| compound | symmetry | method | remark | highest optical phonon frequency at Γ [cm^-1] |
|---|---|---|---|---|
| HfAu$_{8}$ | No. 139 | MACE-MPA-0 (machine-learned potential) | without LO-TO splitting | 121 |